First-principles data

ordered CaCuSi0.5Ge0.5 (P-6m2) / SevenNet-0 (machine-learned potential) (remark: without LO-TO splitting) / maximum zone-center phonon frequency (no LO-TO splitting) 291 cm-1
Cs1 H2 I1 S1 (Pmma) / PET-OMat-S (machine-learned potential) (remark: doubtful: it relaxed to a cell whose proportions differ from the given one's by over 8%; without LO-TO splitting) / maximum zone-center phonon frequency (no LO-TO splitting) 2440 cm-1
cubic titanous fluoride / PBEsol (remark: without LO-TO splitting) / maximum zone-center phonon frequency (no LO-TO splitting) 514 cm-1
rhombohedral C3S, under uniaxial strain of +1% in the [0001] direction / PBEsol (remark: without LO-TO splitting) / maximum zone-center phonon frequency (no LO-TO splitting) 937 cm-1
Ge2 Mo1 Sn1 (Pmc21) / PET-OMat-S (machine-learned potential) (remark: without LO-TO splitting) / maximum zone-center phonon frequency (no LO-TO splitting) 253 cm-1
Cu2Al2SeS3 (C2), +2% uniaxial strain along [010], other dimensions held / HSE06 (remark: without LO-TO splitting) / maximum zone-center phonon frequency (no LO-TO splitting) 427 cm-1
BaSrCa2Sb2O (I4mm), -3.6% biaxial strain in the (001) plane, other dimensions held / PBEsol (remark: without LO-TO splitting) / maximum zone-center phonon frequency (no LO-TO splitting) 338 cm-1
NiAs-type niobium(II) sulfide, under uniaxial strain of -1% in the [1-100] direction / MACE-MPA-0 (machine-learned potential) (remark: without LO-TO splitting) / maximum zone-center phonon frequency (no LO-TO splitting) 383 cm-1
Ca3 Cu2 Mg1 (P4/mmm), +1% biaxial strain parallel to (100), zero out-of-plane strain / PET-OMat-S (machine-learned potential) (remark: without LO-TO splitting) / maximum zone-center phonon frequency (no LO-TO splitting) 189 cm-1
Al2 N3 Sc1 (P-6m2) / PBEsol (remark: without LO-TO splitting) / maximum zone-center phonon frequency (no LO-TO splitting) 769 cm-1
Al2 In2 N1 Sb3 (P3m1) / PET-OMAD-S (machine-learned potential) (remark: without LO-TO splitting) / maximum zone-center phonon frequency (no LO-TO splitting) 500 cm-1
In1 Si1 Te3 (P-31m) / MACE-MPA-0+D3(BJ) (machine-learned potential) (remark: without LO-TO splitting) / maximum zone-center phonon frequency (no LO-TO splitting) 492 cm-1
B2 Ni1 Y1 (Amm2), under uniaxial strain of +1.5% in the [100] direction / r2SCAN (remark: without LO-TO splitting) / maximum zone-center phonon frequency (no LO-TO splitting) 1020 cm-1
ordered HfSi0.75Ge0.25S (I-42m) / rVV10 (remark: without LO-TO splitting) / maximum zone-center phonon frequency (no LO-TO splitting) 366 cm-1
BaRaCaSO6 (F-43m) / r2SCAN (remark: doubtful: two programs disagree under PBEsol; without LO-TO splitting) / maximum zone-center phonon frequency (no LO-TO splitting) 707 cm-1
Al3 In3 N1 P5 (P3m1) / CHGNet 0.3.0 (machine-learned potential) (remark: without LO-TO splitting) / maximum zone-center phonon frequency (no LO-TO splitting) 358 cm-1